orthorhombic NaCaBi intermetallic in Pnma, no. 62 / r2SCAN meta-GGA / density ρ 4.56 g/cm³ / E_compound − E_competing phases 34 meV atom⁻¹ / energy of cohesion 2.62 eV per atom
orthorhombic PbHfO3 (lead hafnium oxide) in Amm2, no. 38 / DFT-LDA / density ρ 10.43 g/cm³
rhombohedral Be2B3 (beryllium boride) in R-3m, no. 166 / r2SCAN+rVV10 / density ρ 2.35 g/cm³ / E_compound − E_competing phases 75 meV atom⁻¹ / energy of cohesion 5.35 eV per atom / density of states at the Fermi level 0.10 per eV per atom
TiOF2 in Cc / r2SCAN+rVV10 / density ρ 3.34 g/cm³ / E_compound − E_competing phases 64 meV atom⁻¹; vs experiment: TiOF2 (cubic, Pm-3m): density 3.09 g/cm³ (X-ray diffraction)